Task: estimate the optB88-vdW//r²SCAN+rVV10 result for the reaction O-H* + HfCp2Cl2 → O-Hf(C5H5)2Cl* + HCl (HfCp2Cl2 = dichlorobis(cyclopentadienyl)hafnium) at a full inhibitor layer of bis(dimethylamino)dimethylsilane (bound by SiMe2(NMe2)2 + H* → SiC4H12N* + C2H7N; 1.7 per nm²), less one molecule per cell, on amorphous HfO2 with 6.7 OH per nm² (1.19 nm² cell) (remark: not checked against measurements; one patch of a glass that a learned potential made).
Answer: E(separated products) − E(separated reactants) -0.25 eV

Q: What does HSE06-D3(BJ)//r²SCAN+rVV10 give for the reaction O-[C2H6ClSi]* + MoCl5 → O-MoCl4* + [C2H6ClSi]Cl at a full inhibitor layer of dichlorodimethylsilane (bound by SiMe2Cl2 + H* → SiC2H6Cl* + HCl; 3.6 per nm²), less one molecule per cell, on amorphous Al2O3 with 7.2 OH per nm² (1.11 nm² cell) (remark: not checked against measurements; one patch of a glass that a learned potential made; the slab has a lower form)?
A: The reaction energy to the adsorbed products, relative to the separated reactants is -1.24 eV.

Q: What does r²SCAN+rVV10//rev-vdW-DF2 give for CH2N(C)CHC* decomposition to CH2NC* + CHC* on an Ni-terminated δ-Ni2Si(100) slab with axes labelled so that b < a < c (remark: not checked against measurements)?
A: The reaction energy with each species adsorbed separately is -0.64 eV.

Task: estimate the optB88-vdW//rev-vdW-DF2 result for CO* → C* + O* on Al/Rh-terminated RhAl(110) (remark: not checked against measurements).
Answer: reaction energy with each species adsorbed separately 1.26 eV

Task: estimate the optB88-vdW//rev-vdW-DF2 result for the decomposition of surface-bound CCHNHC to surface-bound CCHNC and hydrogen adatom on Ni(111) (remark: not checked against measurements).
Answer: reaction energy with each species adsorbed separately 0.06 eV

Q: What does rev-vdW-DF2 give for the decomposition of surface-bound Al(C2H5)Br2 to surface-bound AlBr2 and C2H5 on aluminum-terminated Al3Ta(110) (remark: this method puts whole depositions too far uphill)?
A: The reaction energy with each species adsorbed separately is 0.53 eV.

Task: estimate the r²SCAN+rVV10//rev-vdW-DF2 result for the reaction MoNF4* → MoF4* + N* on Mo/N-terminated β-Mo2N(001) (remark: this method puts whole depositions too far uphill; may include the slab's own magnetism).
Answer: reaction energy with each species adsorbed separately -0.52 eV

Q: What does RPBE//rev-vdW-DF2 give for WBr(ad) + H(ad) → W(ad) + HBr(ad) on W(110) (remark: this method puts whole depositions too far uphill)?
A: The reaction energy with each species adsorbed separately is 2.48 eV.

Q: What does rev-vdW-DF2//r²SCAN+rVV10 give for the reaction O-H* + O-Hf(NEtMe)3* → (O)2Hf(NEtMe)2* + HNEtMe (later ligand exchange; following O-H* + Hf(NEtMe)4 → O-Hf(NEtMe)3* + HNEtMe; the grafted Hf is bonded to two O and one OH of the surface) on hydroxylated (001) surface of monoclinic ZrO2, bearing 7.5 bridging OH groups per square nanometre (1.07 nm² slab cell) (remark: not checked against measurements)?
A: The reaction energy including product desorption is 0.29 eV, the energy change of reaction to the separated products at the most favorable site identified is 0.22 eV, the reaction energy, final state = products on the surface before desorption is -0.88 eV and the energy required to desorb the gaseous product is 1.17 eV.

Q: What does optB88-vdW//rev-vdW-DF2 give for the dissociation of adsorbed MoCl2 into adsorbed MoCl and Cl on Mo/Si-terminated tetragonal MoSi2(110) (remark: this method puts whole depositions too far uphill)?
A: The reaction energy with each species adsorbed separately is 0.52 eV.

Task: estimate the r²SCAN+rVV10 result for the etch step F2(g) → F (on a further Si and a further Si) + F (on a further Si), with the surface's Si-Si parted (the first reaction of F2 near the Si-Ge back bond of (*Ge)(*Si)(*SiH)SiH; Ge in place of one of the site's Si neighbours) on Si(100)-(2×1), with one H on each dimer atom (1.18 nm² cell) (remark: not checked against measurements).
Answer: energy of the product relative to the separated reactants -5.62 eV

Q: What does rev-vdW-DF2//r²SCAN+rVV10 give for the etch step *NiCl + *Cl → NiCl2(g) (the Ni is an adatom, and takes Cl from the terrace) on NiAl(110) with 6.5 Cl per nm² on the terrace (lateral cell area of 0.92 nm²) (remark: not checked against measurements; a structure isn't fully relaxed)?
A: The ΔEr for forming the adsorbed products, before they desorb is 0.07 eV and the reaction energy to the adsorbed product in its lowest form found is -0.07 eV.

Task: estimate the r²SCAN on r²SCAN+rVV10 geometries result for the reaction Al-N + H2O → Al-OH + H-N of one molecule with one Al-N bond in amorphous Al3O3N (at one 1.82 Å bond picked as typical, with the attacked Al bonded to 2 O and 2 N, and the leaving N to 4 Al at angles of 106°, 115° and 127° to the bond) (remark: the same calculation in r2SCAN+rVV10 missed its lab check on reaction energies; a learned potential made the glass; other bonds change too; the search is unsure in glasses with a metal; the attacked bond doesn't fully break).
Answer: reaction energy relative to the gas-phase molecule and the pristine glass (negative = exothermic) 0.25 eV

Q: What does RPBE//rev-vdW-DF2 give for the reaction Ru(Me-amd)* + O* → Ru* + CH3NC(CH3)(O)NCH3* on Ru(10-15) (Me-amd: N,N'-dimethylacetamidinate) (remark: this method puts whole depositions too far uphill)?
A: The reaction energy with each species adsorbed separately is 2.02 eV.

Task: estimate the optB88-vdW//rev-vdW-DF2 result for the decomposition of surface-bound CH2CHO to surface-bound CH2CO and hydrogen adatom on Ir(111) (remark: not checked against measurements).
Answer: reaction energy with each species adsorbed separately -0.32 eV

Task: estimate the RPBE//rev-vdW-DF2 result for COH* dissociation to CO* + H* on the NiSi(111) surface exposing both Ni and Si (remark: not checked against measurements).
Answer: reaction energy with each species adsorbed separately -1.10 eV

Task: estimate the rev-vdW-DF2 result for the reaction SiH2N(CH3)2* → SiHN(CH3)2* + H* on Si-terminated PtSi(011) (axes b < a < c) (remark: not checked against measurements).
Answer: reaction energy with each species adsorbed separately -0.33 eV

Task: estimate the RPBE//rev-vdW-DF2 result for CH3I* dissociation to CH3* + I* on the Al3Sc(111) surface exposing both Al and Sc (remark: not checked against measurements).
Answer: reaction energy with each species adsorbed separately -1.27 eV

Q: What does r²SCAN+rVV10 give for the reaction HfCp2Cl2 → Hf(C5H5)2Cl* + Cl* (HfCp2Cl2 = dichlorobis(cyclopentadienyl)hafnium) at a full inhibitor layer of butanethiol (bound by BuSH → C4H9S* + ½ H2; 6.1 per nm²), less one molecule per cell, on pristine Cu(111) (lateral cell area: 1.48 nm²) (remark: not checked against measurements; a product has no bond to the surface, and might desorb; a surface atom is drawn up, over an unknown barrier; the inhibitors move aside, over an unknown barrier)?
A: The reaction energy to the adsorbed products, relative to the separated reactants is 1.10 eV.

Task: estimate the rev-vdW-DF2 result for the reaction EtCpH* → (EtCp)* + H* on Si-terminated IrSi(011) (axes b < a < c) (EtCpH: 1-ethylcyclopentadiene) (remark: not checked against measurements).
Answer: reaction energy with each species adsorbed separately 0.31 eV

Task: estimate the HSE06-D3(BJ)//r²SCAN+rVV10 result for the reaction [C5H9O2]* + Ru(EtCp)2 → EtCp* + [C5H9O2]Ru(EtCp) (Ru(EtCp)2 = bis(ethylcyclopentadienyl)ruthenium) at a full inhibitor layer of pivalic acid (bound by tBuCOOH + OH* → C5H9O2* + H2O; 0.7 per nm²) on amorphous SiO2 with a methylated surface, used as a model of SiOCH, having 2.8 Si-CH3 and 1.4 OH per square nanometer (lateral cell area: 1.45 nm²) (remark: not checked against measurements; one patch of a glass that a learned potential made; the slab may have a lower form).
Answer: E(separated products) − E(separated reactants) 2.89 eV

Q: What does optB88-vdW//r²SCAN+rVV10 give for the reaction [C5H13O2Si]* + Hf(NMe2)4 → NMe2* + [C5H13O2Si]Hf(NMe2)3* (Hf(NMe2)4 = tetrakis(dimethylamido)hafnium) at a full inhibitor layer of trimethoxy(propyl)silane (bound by Si(nPr)(OMe)3 → SiC5H13O2* + CH2O* + ½ H2; 2.0 per nm²) on bare Mo(110) (1.54 nm² cell) (remark: not checked against measurements; a product has no bond to the surface, and might desorb; other bonds change too)?
A: The reaction energy to the adsorbed products, relative to the separated reactants is -0.07 eV.

Task: estimate the r²SCAN+rVV10//rev-vdW-DF2 result for NiCl(ads) + H(ads) → Ni(ads) + HCl(ads) on Si-terminated NiSi2(111) (remark: this method puts whole depositions too far uphill).
Answer: reaction energy with each species adsorbed separately 1.35 eV

Q: What does r²SCAN+rVV10 give for the reaction Ru(EtCp)2 → C14H17Ru* + H* (by C-H scission, on the surface's metal atoms; Ru(EtCp)2 = bis(ethylcyclopentadienyl)ruthenium) at a full inhibitor layer of N,N-dimethylaniline (bound by PhNMe2 → C8H10N* + ½ H2; 2.2 per nm²) on pristine (100) surface of TiN (lateral cell area: 1.78 nm²) (remark: not checked against measurements)?
A: The reaction energy to the adsorbed products, relative to the separated reactants is 1.42 eV.

Q: What does RPBE//rev-vdW-DF2 give for the elementary step cyclo[CH(SiH2)CHCHCHCH]_ads → cyclo[CH(SiH)CHCHCHCH]_ads + H_ads at the Si-terminated CoSi2(111) surface (remark: not checked against measurements)?
A: The reaction energy with each species adsorbed separately is -0.63 eV.

Q: What does optB88-vdW//rev-vdW-DF2 give for the reaction Ru(acac)3* + H* → Ru(acac)2* + Hacac* on Al-terminated RuAl(100) (Hacac: acetylacetone (enol), acac: acetylacetonate) (remark: this method puts whole depositions too far uphill)?
A: The reaction energy with each species adsorbed separately is -4.16 eV.

Task: estimate the r²SCAN+rVV10 result for the reaction N-H* + Mo(NtBu)2(NMe2)2 → N-Mo(NtBu)2(NMe2)* + HNMe2 (Mo(NtBu)2(NMe2)2 = bis(tert-butylimido)bis(dimethylamido)molybdenum) at a full inhibitor layer of acetic acid (bound by AcOH + NH2* → C2H3O2* + NH3; 4.3 per nm²), less one molecule per cell, on amorphous Si3N4 surface with 4.3 NH2 nm⁻² and 4.3 NH nm⁻² (lateral cell area: 1.16 nm²) (remark: not checked against measurements; its edge-sharing tetrahedra may be unusually reactive; one patch of a glass that a learned potential made; the slab has a lower form).
Answer: reaction energy to the adsorbed products, relative to the separated reactants 0.26 eV

Task: estimate the rev-vdW-DF2 result for the reaction NH* + O* → OH* + N* on Si-terminated ZrSi2(021) (axes c < a < b) (remark: not checked against measurements).
Answer: reaction energy with each species adsorbed separately 0.69 eV

Q: What does rev-vdW-DF2 give for the reaction TiF* + H* → Ti* + HF* on Si-terminated C49-TiSi2(021) (axes a < c < b) (remark: this method puts whole depositions too far uphill)?
A: The reaction energy with each species adsorbed separately is 2.39 eV.

Q: What does optB88-vdW//rev-vdW-DF2 give for splitting of chemisorbed SiHF into adsorbed SiH and a fluorine adatom on Si-terminated Mo5Si3(110) (remark: not checked against measurements)?
A: The reaction energy with each species adsorbed separately is 0.33 eV.

Task: estimate the r²SCAN+rVV10//rev-vdW-DF2 result for the reaction Ir(EtCp)(cod)* → Ir(cod)* + (EtCp)* on Al/Ir-terminated IrAl(110) (cod: 1,5-cyclooctadiene) (remark: this method puts whole depositions too far uphill).
Answer: reaction energy with each species adsorbed separately -2.22 eV

Q: What does PBE0-D3(BJ) on r²SCAN+rVV10 geometries give for the reaction Si-O + HCl → Si-Cl + H-O of one molecule with one Si-O bond in organosilicate glass (SiCOH) with two methyl groups to three Si (modelled as Si27C18O45H54) (at one 1.62 Å bond picked as typical, with the attacked Si bonded to 4 O, and the leaving O to 2 Si at an angle of 145° to the bond) (remark: the same calculation in r2SCAN+rVV10 missed its lab check on reaction energies; the glass is a bond-switching model)?
A: The reaction energy relative to the gas-phase molecule and the pristine glass (negative = exothermic) is 0.52 eV.